Compound, Symmetry, Case, Functional, Remark, Magnetization M [μB/atom]
RuSrBa2Se6, "I4/m, #87", -, r²SCAN, -, 0.1
MnGa, Cmcm, -, LDA, -, 1.3
NbVF6, I4/mmm, -, r²SCAN, -, 0.0
Zn3MnZr2, "R-3m, #166", -, optB86b-vdW, -, 0.0
TbFCl2, "C2/c, #15", -, TASK, -, 1.5
RuPbTeO6, "P312, #149", under biaxial strain of +2% in the (0001) plane, LAK, -, 0.2
MnLuNO, "P4/mmm, #123", -, WC, not the ground state, 1.1
FeLiF6, "P312, #149", -, PBEsol+U, -, 0.4
Mn3Mg3Se4Te2, "P3m1, #156", "+3% equibiaxial strain in (0001), other strain components zero", GGA-PBEsol, not the ground state, 1.2
InNi3, "Pm-3m, #221", -, LDA, -, 0.2
MoCoF6, "R-3, #148", -, MVS, not the ground state, 0.6
Zn3CrZr2, "R-3m, #166", -, optB86b-vdW, -, 0.0